Computed values

| Formula | Space group | System | Theory | Remark | Result |
|---|---|---|---|---|---|
| β-Si₃N₄(0001) surface terminated with 6.0 NH₂ and 6.0 NH per nm² | - | band of the symmetric N-H stretch of weakly hydrogen-bonded NH2 bonded to Hf and Si (2 modes per cell) at the reacting site after the step N-H* + N-HfCl3* → (N)2HfCl2* + HCl (earlier: HfCl4 binds at N-H and loses Cl as HCl), 1.5 nm² per periodic cell | rev-vdW-DF2 | not checked against measurements; the product may have lower forms | IIR per cell (E ⊥ surface) 3.6 km/mol |
| ionizing electron–Mn(SiH₃)(CO)₄ collision producing Mn(SiH₃)(CO)₃ + CO⁺ + 2e in the gas phase | - | - | PBE0-D3(BJ)//ωB97X-D3(BJ) | not checked against measurements; the double hybrid and the other functionals disagree; a ground state's spin is unsure | thermodynamic threshold energy at 0 K 15.51 eV |
| Ru₂Al₃ | I4/mmm | In impurity, element-rich limits at μi = μi(pure element) or where a vacancy formation energy reaches zero, other compounds neglected | RPBE on r2SCAN geometries | the same calculation in r2SCAN missed its lab check; this route is in doubt | equilibrium Ea for Ru-vacancy-assisted diffusion from the ground-state site, Ru-rich 7.04 eV; equilibrium activation energy for diffusion by the Al vacancy mechanism, relative to its most stable site (Ru-rich limit) 2.81 eV; equilibrium activation energy for diffusion by the Ru vacancy mechanism, relative to its most stable site (Al-rich limit) 3.40 eV; equilibrium Ea for Al-vacancy-assisted diffusion from the ground-state site, Al-rich 4.78 eV |
| gas-phase EI fragmentation pathway B(CF₃)₂ + e⁻ → [B(CF₃)]⁺ + CF₃ + 2e⁻ | - | - | CCSD(T)//ωB97X-D3(BJ) | not checked against measurements | thermodynamic threshold energy at 0 K 13.40 eV |
| *Ru(CH₃)F₄ + *H → *RuF₄ + *CH₄ on the mixed Al/Ru-terminated RuAl(110) surface | - | - | harmonic transition-state theory on r2SCAN+rVV10//rev-vdW-DF2 | the same calculation in rev-vdW-DF2 missed its lab check on barriers; the barrier may be far too high, as the top wasn't joined to the reactant; no saddle, as the path falls straight to the products; the slab's lower magnetic state isn't used | 200 °C forward rate constant per site at unit coverages, log10(k/s⁻¹) -1.6; 300 °C forward rate constant per site at unit coverages, log10(k/s⁻¹) 1.0; 400 °C forward rate constant per site at unit coverages, log10(k/s⁻¹) 2.9 |
| O vacancy near the interface of a ZrO₂ and SiO₂ bilayer on Si(001), ZrO₂ outermost | - | amorphous SiO₂ at its second interface with ZrO₂ (interface 3), 2.7 Å into the SiO₂, site with 1 bonds to Si and 1 to Zr | HSE06 hybrid DFT | one site in one model; this method missed its lab check | E(+1/0) − EV, with EV of Si 0.42 eV; energy from the +1/0 defect level up to the conduction band minimum of silicon 0.70 eV; ε(+1/0) − E_VBM, a-ZrO₂ 3.72 eV; EC − Et (+1/0, a-ZrO₂) 1.34 eV; ε(+1/0) − E_VBM, a-SiO₂ 4.23 eV; EC − Et (+1/0, a-SiO₂) 3.24 eV |
| non-polar orthorhombic (Pbcn) HfO2 with Sn on 6.25% of the cation sites | - | clamped to the polar phase's (111) plane at +2% biaxial strain, in its own lowest orientation, one quasi-random Hf30Sn2O64 cell | r2SCAN meta-GGA | not checked against measurements | ΔE relative to the polar Pca2_1 film 0.9 meV per formula unit |
| gas-phase dissociation TiCpF2 → TiCpF + F | - | - | CCSD(T)//ωB97X-D3(BJ) | not checked against measurements | bond dissociation energy at 0 K 6.26 eV |